According to RPBE//rev-vdW-DF2, the reaction MoO(OH)Cl2* → MoO2Cl2* + H* on Mo/N-terminated β-Mo2N(001) has an energy barrier for the surface reaction from the adsorbed initial state of 1.05 eV.